[HSE06-D3(BJ)//r2SCAN+rVV10 with a ωB97M-V cluster correction] (101) surface of α-cristobalite SiO2 with 4.9 Q³ silanols per nm², reaction O-H* + GeCl4 + H2O → O-GeCl3* + HCl + H2O (first ligand exchange), slab area 1.63 nm² per cell (remark: not checked against measurements): co-adsorption energy of both molecules before reaction, negative if bound = -1.26 eV, reaction energy from separated reactants to separated products = -0.05 eV, net energy change for adsorption plus surface reaction, starting from separated reactants and excluding product desorption = -0.68 eV, ΔE_des of both gas products = 0.63 eV